Computed values

Formula, System, Method, Remark, Molecular adsorption energy (negative if bound) [eV]
"methylated a-SiO2 slab modeling SiOCH, bearing 2.8 Si-CH3 groups and 1.4 OH groups per nm²", "tetrakis(dimethylamido)titanium adsorbed, 1.45 nm² of surface per supercell", ωB97M-V//r2SCAN+rVV10, not checked against measurements; one patch of a glass that a learned potential made; the slab may have a lower form, -0.95
bare Ru(0001), "2,2,6,6-tetramethyl-3,5-heptanedione (enol) adsorbed, 1.57 nm² cell", rev-vdW-DF2//r2SCAN+rVV10, this method missed its lab check on desorption, -1.90
"amorphous Si3N4, surface groups: 4.3 NH2/nm² + 4.3 NH/nm²", "(2,4-dimethylpentadienyl)(ethylcyclopentadienyl)ruthenium adsorbed on a full inhibitor layer of acetylacetone (enol) (bound by Hacac + NH2* → C5H7O2* + NH3; 3.4 per nm²), 1.16 nm² of surface per supercell", rev-vdW-DF2//r2SCAN+rVV10, not checked against measurements; one patch of a glass that a learned potential made; the slab has a lower form, -0.65
"W (110), bare", "tetrakis(tert-butoxo)hafnium adsorbed on a full inhibitor layer of butanethiol (bound by BuSH → C4H9* + S* + ½ H2; 2.7 per nm²), 1.48 nm² of surface per supercell", optB88-vdW//r2SCAN+rVV10, "not checked against measurements; the inhibitors move aside, over an unknown barrier", -1.29
a-Al2O3 (7.2 OH/nm²), "Mo(CO)6 adsorbed on a full inhibitor layer of butylphosphonic acid (bound by BuPO3H2 + OH* → PC4H10O3* + H2O; 5.4 per nm²), 1.11 nm² of surface per supercell", r2SCAN+rVV10, not checked against measurements; one patch of a glass that a learned potential made; the reference layer relaxed to a lower form; the slab has a lower form, -0.47
clean TiN(100) surface, "MoO2Cl2 adsorbed on a full inhibitor layer of benzotriazole (bound by benzotriazole → C6H4N3* + ½ H2; 5.0 per nm²), 1.78 nm² of surface per supercell", r2SCAN+rVV10, not checked against measurements; its electronic state is in doubt, -0.48
a-HfO2 (6.7 OH/nm²), "HfCl4 adsorbed on a full inhibitor layer of butanethiol (bound by BuSH + OH* → C4H9S* + H2O; 3.3 per nm²), less one molecule per cell,, 1.19 nm² of surface per supercell", rev-vdW-DF2//r2SCAN+rVV10, not checked against measurements; one patch of a glass that a learned potential made, -1.50